Computed values

Calculations on Au₅Rh (C2/m) with HSE yield a density of states within about 0.2 eV of the Fermi level of 0.406 states/eV per atom.